PBEsol ΔSCF on HSE06 geometries run on interface model of orthorhombic Hf0.5Zr0.5O2(100) on a-SiO2, Zr atom (bonded to 6 O at 1.97 to 2.48 Å; 2.2 Å from the defect's centre; 1.5 Å into the orthorhombic Hf0.5Zr0.5O2 from the interface) at an O vacancy with added 2 H (charge +4; 0.7 Å into the amorphous SiO2 from the interface) in a stack (remark: atoms' shifts narrowly missed their lab check; one small model of the interface; the alloy is an ordered stand-in; the passivant doesn't stay bonded at the defect; a final state kept from drawing electrons into an empty level) finished: ΔBE (Zr 3d, same atom, with defect minus without) = 1.70 eV, initial-state contribution to the Zr 3d core-level shift relative to the same atom without the defect = 1.81 eV, contribution of final-state screening to the zirconium 3d XPS shift compared with the same atom without the defect = -0.11 eV
r²SCAN ΔSCF on HSE06 geometries run on a-ZrO2 on a-Al2O3, Zr atom (bonded to 1 H at 2.01 Å and 7 O at 2.08 to 2.48 Å; bonded to the added H; 4.9 Å into the amorphous ZrO2 from the interface) at interstitial H (charge -1; 5.2 Å into the amorphous ZrO2 from the interface) in a stack (remark: atoms' shifts narrowly missed their lab check; one small model of the interface; includes a wider rearrangement of the stack) finished: ΔBE (Zr 3d, same atom, with defect minus without) = -0.29 eV